α-Al2O3, N_O–N_O complex, charge +1, spin 1/2, about C1 symmetry, nucleus: N with 1 N at 1.42 Å and 3 Al at 1.93 to 2.05 Å, part of the defect and with the most spin / HSE / isotropic part of the nitrogen-14 hyperfine tensor 20.3 MHz / dipolar hyperfine coupling T of ¹⁴N (A∥ = A_iso + 2T) 29.1 MHz / ¹⁴N quadrupole coupling constant e²qQ/h -5.16 MHz / quadrupole asymmetry parameter 0.28 / Voronoi spin population of the atom 0.554 electrons / Ns↑ − Ns↓ in the atom's PAW sphere 0.014 electrons
wurtzite AlN in No. 186, V_Al defect, charge -1, spin 1, about Cs symmetry, nucleus: N with 3 Al at 1.87 to 1.89 Å, with the most spin, mean of 2 alike / PBEsol on HSE06 geometries / isotropic part of the nitrogen-14 hyperfine tensor 9.84 MHz / dipolar hyperfine coupling T of ¹⁴N (A∥ = A_iso + 2T) 13.9 MHz / ¹⁴N quadrupole coupling constant e²qQ/h 3.85 MHz / Voronoi spin population of the atom 0.615 electrons
β-Si3N4 in P63/m, interstitial C, charge -1, spin 1/2, about Cs symmetry, nucleus: N with 3 Si at 1.69 to 1.78 Å, 2.48 Å from the atom with the most spin, mean of 2 alike / PBEsol on HSE06 geometries / isotropic part of the nitrogen-14 hyperfine tensor 1.22 MHz / dipolar hyperfine coupling T of ¹⁴N (A∥ = A_iso + 2T) 2.35 MHz / ¹⁴N quadrupole coupling constant e²qQ/h -1.95 MHz / Voronoi spin population of the atom 0.041 electrons
hexagonal GaN, Sb_N defect, charge +2, spin 1, about C1 symmetry, nucleus: N with 4 Ga at 1.91 to 1.98 Å, 3.16 Å from the atom with the most spin / DD-PBE0 on HSE06 geometries (remark: the ground state is unsure) / isotropic part of the nitrogen-14 hyperfine tensor 6.05 MHz / dipolar hyperfine coupling T of ¹⁴N (A∥ = A_iso + 2T) 2.76 MHz / ¹⁴N quadrupole coupling constant e²qQ/h 0.68 MHz / Voronoi spin population of the atom 0.105 electrons
BN in No. 216, N_i defect, charge 0, spin 1/2, about D2 symmetry, nucleus: N with 4 B at 1.53 to 1.58 Å, 2.24 Å from the atom with the most spin, mean of 4 alike / HSE / isotropic part of the nitrogen-14 hyperfine tensor 11.2 MHz / dipolar hyperfine coupling T of ¹⁴N (A∥ = A_iso + 2T) 2.21 MHz / ¹⁴N quadrupole coupling constant e²qQ/h -0.63 MHz / quadrupole asymmetry parameter 0.61 / Voronoi spin population of the atom 0.035 electrons / Ns↑ − Ns↓ in the atom's PAW sphere 0.004 electrons
sinoite (Si2N2O), V_Si–V_O complex, charge 0, spin 1, about C1 symmetry, nucleus: N with 2 Si at 1.69 Å, with the most spin / PBEsol on HSE06 geometries (remark: the ground state is unsure) / isotropic part of the nitrogen-14 hyperfine tensor 18.3 MHz / dipolar hyperfine coupling T of ¹⁴N (A∥ = A_iso + 2T) 15.2 MHz / ¹⁴N quadrupole coupling constant e²qQ/h 4.25 MHz / Voronoi spin population of the atom 0.659 electrons
rutile GeO2, V_O–N_O complex, charge +2, spin 1/2, about C2v symmetry, nucleus: N with 3 Ge at 1.86 to 2.11 Å, part of the defect and with the most spin / DD-PBE0 on HSE06 geometries / isotropic part of the nitrogen-14 hyperfine tensor 36.6 MHz / dipolar hyperfine coupling T of ¹⁴N (A∥ = A_iso + 2T) 43.2 MHz / ¹⁴N quadrupole coupling constant e²qQ/h 2.86 MHz / Voronoi spin population of the atom 0.895 electrons
monoclinic HfO2 in No. 14, N_i–N_i complex, charge -1, spin 1/2, about Ci symmetry, nucleus: N with 1 N at 1.16 Å and 3 Hf at 2.12 to 2.82 Å, part of the defect and with the most spin, mean of 2 alike / r²SCAN on HSE06 geometries (remark: in a test radical the isotropic part was over 25% off the all-electron value) / isotropic part of the nitrogen-14 hyperfine tensor 11.0 MHz / dipolar hyperfine coupling T of ¹⁴N (A∥ = A_iso + 2T) 19.4 MHz
rutile SnO2 in P42/mnm, N on O's site next to a vacancy of O, charge +2, spin 1/2, about C2v symmetry, nucleus: N with 3 Sn at 2.07 to 2.25 Å, part of the defect and with the most spin / HSE / isotropic part of the nitrogen-14 hyperfine tensor 33.4 MHz / dipolar hyperfine coupling T of ¹⁴N (A∥ = A_iso + 2T) 42.2 MHz / ¹⁴N quadrupole coupling constant e²qQ/h 3.44 MHz / quadrupole asymmetry parameter 0.06 / Voronoi spin population of the atom 0.942 electrons / Ns↑ − Ns↓ in the atom's PAW sphere 0.024 electrons
Si-I, V_Si–N_Si complex, charge 0, spin 1/2, about Cs symmetry, nucleus: N with 3 Si at 1.83 Å, part of the defect, 4.41 Å from the atom with the most spin / r²SCAN on HSE06 geometries (remark: in a test radical the isotropic part was over 25% off the all-electron value) / isotropic part of the nitrogen-14 hyperfine tensor 0.62 MHz / dipolar hyperfine coupling T of ¹⁴N (A∥ = A_iso + 2T) 0.27 MHz
cubic Y2O3, N_O defect, charge +3, spin 1, about C1 symmetry, nucleus: N with 1 O at 1.26 Å and 3 Y at 2.45 to 2.72 Å, part of the defect and with the most spin / DD-PBE0 on HSE06 geometries (remark: this charge is never the stable one) / isotropic part of the nitrogen-14 hyperfine tensor 21.2 MHz / dipolar hyperfine coupling T of ¹⁴N (A∥ = A_iso + 2T) -18.4 MHz / ¹⁴N quadrupole coupling constant e²qQ/h 1.96 MHz / Voronoi spin population of the atom 1.312 electrons
monoclinic Ga2O3, N_i defect, charge 0, spin 1/2, about C1 symmetry, nucleus: N with 1 O at 1.32 Å and 2 Ga at 1.89 to 1.94 Å, part of the defect and with the most spin / r²SCAN on HSE06 geometries (remark: in a test radical the isotropic part was over 25% off the all-electron value) / isotropic part of the nitrogen-14 hyperfine tensor 50.0 MHz / dipolar hyperfine coupling T of ¹⁴N (A∥ = A_iso + 2T) 36.1 MHz